Simulation summary

compound & symmetry & case & experimental value & theory & result \\
\hline
Zn$_{2}$HgS$_{2}$Se & R3m, No. 160 & - & - & DFT-PBEsol & volume 22.2 Å³ per atom \\
NiCo$_{3}$Rh$_{8}$Mo$_{4}$ & Cm, No. 8 & - & - & DFT-PBEsol & magnetic moment 0.13 μB per atom \\
Bi$_{3}$Hg$_{4}$K & P4/mmm, No. 123 & - & - & PET-OMat-S (machine-learned potential) & bulk modulus 31 GPa \\
Heusler Co$_{2}$MnSi & Fm$\bar{3}$m, No. 225 & under biaxial strain of +2% in the (111) plane, other dimensions fixed & unstrained Co2MnSi (Heusler, Fm-3m): ordered moment = 3.57 μB (for Mn) & DFT (LDA) & largest spin moment on one atom 2.889 μB; energy relative to the unstrained cell 15.54 meV/atom; mean in-plane stress, positive in tension 11.38 GPa \\